## Si (silicon), H-Se pair (H_{i}–Se_{Si}), charge 0, spin 1/2, about C3v symmetry, nucleus: Se with 3 Si at 2.45 Å, part of the defect, 2.45 Å from the atom with the most spin
HSE06 results
remark: the cell is far too small for this state; the isotropic part lacks core polarization; in a test radical the isotropic part was over 25% off the all-electron value
isotropic ⁷⁷Se hyperfine coupling a: 873 MHz
axial ⁷⁷Se hyperfine coupling b (A∥ = a + 2b): 19.8 MHz